DFT results

crystal & symmetry & system & theory & remark & result \\
\hline
NaScO$_{2}$ & I4$_{1}$/amd & $\mathrm{Zr_{Sc}}$ center, 1 out of 8 & PBEsol & doubtful & total magnetization of the cell 0.333 Bohr magnetons; maximum spin magnetic moment on a single atom 0.086 Bohr magnetons \\
tetragonal thallium indium ditelluride & I4/mcm & $\mathrm{Hg_{Tl}}$ center, 1 out of 8 & PBE & doubtful & total magnetization of the cell 0.493 Bohr magnetons; maximum spin magnetic moment on a single atom 0.071 Bohr magnetons \\
AlGa$_{3}$PAs$_{2}$Sb & P1 & neutral $\mathrm{P_{i}}$ center, periodic cell with 32 atoms & PBEsol & - & total magnetization of the cell 1 Bohr magnetons; maximum spin magnetic moment on a single atom 0.179 Bohr magnetons \\
In$_{2}$GaAlSb$_{4}$ & P1 & neutral $\mathrm{V_{Al}}$ center, periodic cell with 32 atoms & PBE & doubtful & total magnetization of the cell 0.440 Bohr magnetons; maximum spin magnetic moment on a single atom 0.042 Bohr magnetons \\
AlGa$_{3}$B$_{2}$P$_{6}$ & Pm & neutral $\mathrm{P_{Ga}}$ center (site 3 of 3), periodic cell with 24 atoms & PBEsol+D3(BJ) & doubtful & total magnetization of the cell 0.142 Bohr magnetons; maximum spin magnetic moment on a single atom 0.059 Bohr magnetons \\
InAlPAs & Pm & $\mathrm{Sn_{As}}$ center (site 2 of 3), 1 out of 6 & LDA & doubtful & total magnetization of the cell 0.244 Bohr magnetons; maximum spin magnetic moment on a single atom 0.079 Bohr magnetons \\
Bi$_{2}$Te$_{3}$ (bismuth telluride) & - & neutral $\mathrm{Bi_{Te}}$ center (6-fold site) in a sheet, periodic cell with 35 atoms & PBE & doubtful & total magnetization of the cell 0.500 Bohr magnetons; maximum spin magnetic moment on a single atom 0.062 Bohr magnetons \\
BaSrZr$_{2}$O$_{6}$ & I-42m & $\mathrm{Ta_{Zr}}$ center, 1 out of 8 & LDA & doubtful & total magnetization of the cell 0.002 Bohr magnetons; maximum spin magnetic moment on a single atom 0.000 Bohr magnetons \\
Mg$_{2}$CdZnS$_{4}$ & I-42m & $\mathrm{Sb_{Zn}}$ center, +1.2% (001) epitaxial strain, dopant fraction 1/4 & PBE & doubtful: the moment doesn't fit the electron count, so bands are partly filled on this k-mesh & total magnetization of the cell 0.779 Bohr magnetons; maximum spin magnetic moment on a single atom 0.184 Bohr magnetons \\
Mo$_{2}$S$_{2}$SeTe & P3m1 & neutral $\mathrm{Mo_{Se}}$ center, periodic cell with 24 atoms & rev-vdW-DF2 & - & total magnetization of the cell 1.999 Bohr magnetons; maximum spin magnetic moment on a single atom 1.559 Bohr magnetons \\
Ba3In2O6 & I4/mmm & F substituting for O (next to 1 In), 16.7% F & PBEsol & doubtful & total magnetization of the cell 0.445 Bohr magnetons; maximum spin magnetic moment on a single atom 0.077 Bohr magnetons \\
rocksalt barium sulfide & Fm-3m & neutral $\mathrm{V_{Ba}}$ center, periodic cell with 32 atoms & PBEsol & doubtful: the moment doesn't fit the electron count, so bands are partly filled on this k-mesh & total magnetization of the cell 1.403 Bohr magnetons; maximum spin magnetic moment on a single atom 0.221 Bohr magnetons \\
tetragonal hafnium oxide & - & neutral $\mathrm{V_{Hf}}$ center, 24-atom supercell at +3% (001) epitaxial strain & WC & - & total magnetization of the cell 4 Bohr magnetons; maximum spin magnetic moment on a single atom 0.604 Bohr magnetons \\
Ca$_{6}$SnGeO$_{2}$ & Fm-3m & $\mathrm{Sb_{Ge}}$ center, 1 out of 4 & PBEsol & doubtful & total magnetization of the cell 0.223 Bohr magnetons; maximum spin magnetic moment on a single atom 0.004 Bohr magnetons \\
GeSi$_{2}$N$_{4}$ & P2$_{1}$/m & $\mathrm{C_{N}}$ center (site 3 of 4), 1 out of 16 & PBE & - & total magnetization of the cell 1 Bohr magnetons; maximum spin magnetic moment on a single atom 0.829 Bohr magnetons \\
Cr$_{2}$S$_{3}$ (chromium(III) sulfide) & R-3 & neutral $\mathrm{V_{Cr}}$ center (site 2 of 3), periodic cell with 30 atoms & LDA & doubtful: the moment doesn't fit the electron count, so bands are partly filled on this k-mesh & total magnetization of the cell 1.649 Bohr magnetons; maximum spin magnetic moment on a single atom 2.000 Bohr magnetons \\
Si$_{2}$GeO$_{6}$ & C2 & $\mathrm{N_{O}}$ center (site 1 of 3), doped with 4.17% nitrogen & r²SCAN & - & total magnetization of the cell 1 Bohr magnetons; maximum spin magnetic moment on a single atom 0.577 Bohr magnetons \\
InGaSe$_{2}$ & P3m1 & $\mathrm{Zn_{Ga}}$ center (site 1 of 2), 1 out of 8 & TASK & doubtful: the moment doesn't fit the electron count, so bands are partly filled on this k-mesh & total magnetization of the cell 0.556 Bohr magnetons; maximum spin magnetic moment on a single atom 0.026 Bohr magnetons \\
ScAl$_{3}$O$_{6}$ & R3 & $\mathrm{N_{O}}$ center (site 2 of 2), doped with 8.33% nitrogen & WC & - & total magnetization of the cell 1 Bohr magnetons; maximum spin magnetic moment on a single atom 0.732 Bohr magnetons \\
SnGeO$_{4}$ & P-42$_{1}$m & neutral $\mathrm{V_{Ge}}$ center, periodic cell with 24 atoms & RPBE & - & total magnetization of the cell 4 Bohr magnetons; maximum spin magnetic moment on a single atom 0.616 Bohr magnetons \\
Ba2HfO4 & I4/mmm & neutral Cu interstitial, 35-atom cell & PBE & - & total magnetization of the cell 1 Bohr magnetons; maximum spin magnetic moment on a single atom 0.242 Bohr magnetons \\
TiSiO$_{4}$ (titanium orthosilicate) & I4$_{1}$md & vanadium replacing Ti, doped with 25% vanadium & PBE & - & total magnetization of the cell 1 Bohr magnetons \\
LaBi$_{2}$FeO$_{6}$ & R3 & neutral $\mathrm{V_{Bi}}$ center (3-fold site), periodic cell with 30 atoms & WC & - & total magnetization of the cell 10 Bohr magnetons; maximum spin magnetic moment on a single atom 3.944 Bohr magnetons \\
Ga2Al2SiO8 & Cm & Hg substituting for Al (6-fold site), 1 in 4 & PBEsol+D3(BJ) & doubtful & total magnetization of the cell 0.500 Bohr magnetons; maximum spin magnetic moment on a single atom 0.108 Bohr magnetons \\
InGaSeTe & P3m1 & P substituting for Te (next to 3 In), 25% P & HSE06 & doubtful & total magnetization of the cell 0.125 Bohr magnetons; maximum spin magnetic moment on a single atom 0.066 Bohr magnetons \\
HfSi$_{5}$N$_{8}$ & Pm & $\mathrm{Bi_{Si}}$ center (site 5 of 5), 1 out of 15 & PBE & - & total magnetization of the cell 1 Bohr magnetons; maximum spin magnetic moment on a single atom 0.177 Bohr magnetons \\
Na3BiO4 & Cmmm & N substituting for O (6-fold site), under -0.8% of biaxial strain in the (001) plane (on the ordered crystal's own axes), 25% N & PBEsol & - & total magnetization of the cell 1 Bohr magnetons; maximum spin magnetic moment on a single atom 0.651 Bohr magnetons \\
Sc2Y2AlN5 & R3m & neutral Y vacancy (site 2 of 2), 30-atom cell & PBEsol & doubtful: the moment doesn't fit the electron count, so bands are partly filled on this k-mesh & total magnetization of the cell 0.505 Bohr magnetons; maximum spin magnetic moment on a single atom 0.060 Bohr magnetons \\
ZB indium arsenide & - & neutral $\mathrm{V_{In}}$ center, periodic cell with 32 atoms & PBEsol & doubtful & total magnetization of the cell 0.339 Bohr magnetons; maximum spin magnetic moment on a single atom 0.020 Bohr magnetons \\
BiSbTe$_{3}$ & - & $\mathrm{Si_{Bi}}$ center in a sheet, doped with 25% silicon & PBE & doubtful: the moment doesn't fit the electron count, so bands are partly filled on this k-mesh & total magnetization of the cell 0.778 Bohr magnetons; maximum spin magnetic moment on a single atom 0.098 Bohr magnetons \\
InGa$_{5}$P$_{5}$Sb & P3m1 & neutral $\mathrm{P_{Ga}}$ center (site 4 of 5), periodic cell with 36 atoms & PBEsol+D3 & doubtful & total magnetization of the cell 0.279 Bohr magnetons; maximum spin magnetic moment on a single atom 0.012 Bohr magnetons \\
SnTi$_{2}$O$_{6}$ & C2 & $\mathrm{Sb_{Ti}}$ center, 1 out of 8 & WC & - & total magnetization of the cell 1 Bohr magnetons; maximum spin magnetic moment on a single atom 0.205 Bohr magnetons \\